Simulation summary

TaYN₂ in R3̄m, no. 166 was studied in PET-OMat-S (machine-learned potential), where its average volume per atom equals 12 Å3/atom. Bi₄TeSe₅ in Cm, no. 8 was studied in r2SCAN+D3(BJ), where its average volume per atom equals 30 Å3/atom.